{"compound": "amorphous InGaZnO4 of low density (5.53 g/cm³)", "system": "O atom (neighbours Ga at 1.85 Å (which has 4 O), In at 2.11 Å (4 O), In at 2.12 Å (5 O); 3.86 Å from the defect) at an O vacancy holding one H (charge +1; as H on metal; the missing O was bonded to 2 In and 1 Ga; nearest metals In at 2.0 Å, In at 2.2 Å, Ga at 2.9 Å, Ga at 3.1 Å and Zn at 3.2 Å)", "method": "r²SCAN", "remark": "such values missed their lab check; a learned potential made the glass", "¹⁷O NMR quadrupolar coupling parameter C_Q [MHz]": 4.22, "asymmetry parameter of the nuclear quadrupole interaction": 0.42}